formula, space group, case, functional, out-of-plane strain normal to (001) [%]
GaVS2Se2, P-4m2, -4.5% biaxial strain in the (001) plane, PBE+D3(BJ), 2.858
Au4 K1 La1 O8, I-4, -1% biaxial strain in the (001) plane, PBEsol, 0.699
Mn1 S1, I-4m2, +1% biaxial strain in the (001) plane, PBE, -1.282
Fe1 Mn1 Pd6, P4/mmm, -0.75% biaxial strain in the (001) plane, PBEsol, 0.951